Simulation summary

When a Nb–N defect pair (Nb_Hf–N_i) in m-hafnium oxide (defect charge 0, O site with CN = 3, C1 point symmetry) is calculated with HSE06 at r2SCAN's lattice (remark: the structure may be metastable in r2SCAN), the bond length r(N–O) in the defect centre is 1.442 angstrom.
We ran r2SCAN+rVV10 on an N atom (bonded to O and Co) of gaseous tricarbonyl(nitrosyl)cobalt (Co(CO)3(NO)) (isolated molecule) and found that its N–O bond length is 1.15 angstrom and its N–Co bond length is 1.64 angstrom.